First-principles data

With hybrid DFT (HSE06), we obtain for GaGePb in R$\bar{3}$m a density of states within about 0.2 eV of the Fermi level of 0.272 states/eV per atom.
With AM05, we obtain for CaYCu$_2$Ga$_4$ in Amm2 a density of states within about 0.2 eV of the Fermi level of 0.306 states/eV per atom.
With PBEsol+SOC, we obtain for B5N3As2 in Imm2 (on the lattice of B5N3P2) a density of states within about 0.2 eV of the Fermi level of 0.040 states/eV per atom.
Calculations on Ag$_2$ZnGeSeTe$_3$ in Cm (in the unit cell of Ag$_2$CdGeSeTe$_3$) with DFT (PBEsol) yield a density of states within about 0.2 eV of the Fermi level of 0.149 states/eV per atom.